Crystal  Case  Functional  Remark  Result
reduced-density amorphous InGaZnO4 (ρ = 5.53 g cm⁻³)  O atom (bonded to 1 In, 1 Ga and 2 Zn; 3.14 Å from the defect) at an O vacancy with one H 2.7 Å away (charge -1; as H on metal; the missing O was bonded to 2 In and 1 Zn; the metals nearest to the vacant site are Zn at 1.7 Å, In at 1.7 Å, In at 2.3 Å, Zn at 3.2 Å and In at 3.3 Å)  r²SCAN  such values missed their lab check; a learned potential made the glass; metals trap two of the electrons, and in HSE06 such forms are almost never as stable as charge +1; the sign means little, as η is near 1  C_Q (e²qQ/h) of ¹⁷O 4.16 MHz; electric-field-gradient (EFG) asymmetry η 0.91
amorphous In-Ga-O with In:Ga = 1:5  O atom (bonded to 1 In and 2 Ga at 1.85 to 2.22 Å), defect-free, quenched sample 8  r²SCAN  such values missed their lab check; a learned potential made the glass  C_Q (e²qQ/h) of ¹⁷O -5.40 MHz; electric-field-gradient (EFG) asymmetry η 0.52
amorphous Ga2O3 (a-Ga2O3)  O atom (bonded to 3 Ga; 3.29 Å from the defect) at interstitial H (charge +1; as a hydroxyl; nearest metals Ga at 2.4 Å, Ga at 2.4 Å, Ga at 2.6 Å, Ga at 2.7 Å and Ga at 3.4 Å)  LAK on r2SCAN geometries  such values missed their lab check; a learned potential made the glass  C_Q (e²qQ/h) of ¹⁷O 3.12 MHz
amorphous In-Ga-Zn oxide (In:Ga:Zn = 5:1:6)  O atom (bonded to 1 In, 1 Ga and 2 Zn; 3.52 Å from the defect) at an O vacancy holding two H (charge +2; as one H on metal and a hydroxyl; the missing O was bonded to 4 Zn; nearest metals Zn at 1.9 Å, Zn at 1.9 Å, Zn at 2.0 Å, Zn at 2.0 Å and Ga at 3.6 Å)  r²SCAN  such values missed their lab check; a learned potential made the glass  C_Q (e²qQ/h) of ¹⁷O 2.82 MHz; electric-field-gradient (EFG) asymmetry η 0.81
a-InGaZnO (In:Ga:Zn = 2:3:1)  O atom (bonded to 1 In and 2 Ga; to 2 In and 2 Ga without the defect; 2.95 Å from the defect) at an O vacancy (charge +2; the missing O was bonded to 1 In and 2 Ga; nearest metals Ga at 1.9 Å, In at 2.0 Å, Ga at 2.2 Å, In at 2.9 Å and Ga at 3.6 Å)  r²SCAN  such values missed their lab check; a learned potential made the glass; includes a lasting rearrangement of the glass  C_Q (e²qQ/h) of ¹⁷O 4.30 MHz; electric-field-gradient (EFG) asymmetry η 0.70
amorphous In-Ga oxide (In:Ga = 1:2)  O atom (bonded to 1 In and 2 Ga; 3.05 Å from the defect) at an O vacancy holding one H (charge +1; as H on metal; the missing O was bonded to 3 Ga; nearest metals Ga at 1.9 Å, Ga at 1.9 Å, Ga at 2.6 Å, In at 3.2 Å and Ga at 3.3 Å)  LAK on r2SCAN geometries  such values missed their lab check; a learned potential made the glass  C_Q (e²qQ/h) of ¹⁷O 5.67 MHz
amorphous Ga-Zn-O with Ga:Zn = 1:1  O atom (bonded to 3 Ga; 3.11 Å from the defect) at an O vacancy holding two H (charge 0; as two H on metals; the missing O was bonded to 2 Ga and 1 Zn; nearest metals Ga at 1.8 Å, Ga at 1.9 Å, Zn at 2.4 Å, Zn at 2.6 Å and Ga at 3.4 Å)  HSE06 on r2SCAN geometries  such values missed their lab check; a learned potential made the glass; includes a lasting rearrangement of the glass  C_Q (e²qQ/h) of ¹⁷O 5.22 MHz